Computed values

When Co2RhNiAgAl5 (Amm2) is calculated with SCAN (remark: doubtful: it includes the strain energy of another functional's geometry), the mixing energy relative to Co2RhNi2Al5 and Co2RhAg2Al5 in the Amm2 structure is 5.376 meV/atom.